DFT results

| Crystal | Case | Functional | Remark | Log10 of the rate constant in s⁻¹ (200 °C) | Log10 of the rate constant in s⁻¹ (300 °C) | Log10 of the rate constant in s⁻¹ (400 °C) |
|---|---|---|---|---|---|---|
| N diffusion into the Si/Ti-terminated Ti5Si3(0001) surface | 2.1 N/nm², most stable site at depth ≤ 2.15 Å → most stable site at 2.15–4.3 Å depth | RPBE + harmonic transition-state theory on rescaled rev-vdW-DF2 geometries and vibrations | not checked against measurements | -20.8 | -14.9 | -10.7 |
| phosphorus in-diffusion at the Si/Ti-terminated C54-TiSi2(131) surface | a < b < c, areal density 1.4 P nm⁻², inward hop from the lowest-energy on-surface site to the lowest-energy site no deeper than 2.15 Å | rev-vdW-DF2 + harmonic transition-state theory | not checked against measurements; the saddle leads to a state with a displaced host atom | -29.1 | -21.8 | -16.7 |
| inward diffusion of C at the Mo(111) surface | 1.9 C atoms/nm², from its most stable site on the surface to that up to 2.15 Å deep | RPBE + harmonic transition-state theory on rescaled rev-vdW-DF2 geometries and vibrations | the same calculation in rev-vdW-DF2 missed its lab check | -12.3 | -7.9 | -4.8 |
| outward diffusion of F at the stepped Ir(211) surface | the most weakly bound atom of an adsorbed layer of 9.6 F atoms/nm² (7 per cell), with the others left on the surface, from its most stable site 2.15 to 4.3 Å deep to that up to 2.15 Å deep | rev-vdW-DF2 + harmonic transition-state theory | not checked against measurements; the saddle leads to a state with a displaced host atom | 12.1 | 12.3 | 12.4 |